DFT results

Q: What does rev-vdW-DF2 give for Sc4HfAg [#123] (remark: doubtful: it includes the strain energy of another functional's geometry)?
A: The formation energy is -0.1 eV per atom.

Task: estimate the r2SCAN result for NiLi3 [#123].
Answer: formation energy 0.1 eV per atom

Task: estimate the r2SCAN result for TiVNb2N2 [#44].
Answer: formation energy -1.0 eV per atom

Q: What does SG4 give for Sr4ZnIn [#123]?
A: The formation energy is -0.2 eV per atom.

Q: What does r²SCAN+rVV10 give for CrGa2Se4 [#164]?
A: The formation energy is -0.7 eV per atom.

Task: estimate the PET-OMAD-S (machine-learned potential) result for Cd4SnSe3Te2 [R3m].
Answer: formation energy -0.4 eV per atom

Q: What does WC give for Ca2TeCl2 [#164]?
A: The formation energy is -2.1 eV per atom.

Task: estimate the HSE06 result for RuNi3Al4 [#229].
Answer: formation energy -0.8 eV per atom

Q: What does r²SCAN+rVV10 give for ordered Cd0.2Zn0.8S0.8Te0.2 [#160]?
A: The formation energy is -0.8 eV per atom.

Q: What does PBEsol give for Na2Li2TiO4 [#12]?
A: The formation energy is -2.3 eV per atom.

Q: What does LDA give for KCdAs [#129] (remark: doubtful: it includes the strain energy of another functional's geometry)?
A: The formation energy is -0.5 eV per atom.

Task: estimate the HSE06 result for ordered Ge0.5Si0.5NbSb [#115].
Answer: formation energy -0.5 eV per atom

Task: estimate the LDA result for ZnInAlO4 [#74] (remark: doubtful: it includes the strain energy of another functional's geometry).
Answer: formation energy -2.3 eV per atom

Task: estimate the r2SCAN result for TaMoRhPt [#47].
Answer: formation energy -0.5 eV per atom

Task: estimate the r2SCAN result for YInS3 [#62].
Answer: formation energy -1.6 eV per atom

Q: What does HSE06 give for ordered CaS0.5Te0.5 [#160]?
A: The formation energy is -1.8 eV per atom.

Q: What does MS-B86bl give for Ru4PdSi5 [#123] (remark: doubtful: it includes the strain energy of another functional's geometry)?
A: The formation energy is -0.6 eV per atom.

Task: estimate the optB88-vdW result for Na2TeI6 [#162].
Answer: formation energy -1.1 eV per atom

Q: What does PBEsol give for LuNi4In [#216]?
A: The formation energy is -0.4 eV per atom.

Q: What does optB88-vdW give for Ta8Ir [#139] (remark: doubtful: it includes the strain energy of another functional's geometry)?
A: The formation energy is -0.2 eV per atom.

Q: What does r²SCAN+rVV10 give for Cu2WBr6 [R-3]?
A: The formation energy is -0.6 eV per atom.

Q: What does r2SCAN give for GdNiO3 [R-3c] (remark: doubtful: the cells may be in different spin or electronic states, so their differences needn't come from the stated change)?
A: The formation energy is -2.5 eV per atom.

Q: What does SCAN+rVV10 give for Ca2Os2SiGeC [#8]?
A: The formation energy is -0.5 eV per atom.

Q: What does vdW-DF3-opt2 give for Mg2CuAl [#38]?
A: The formation energy is -0.1 eV per atom.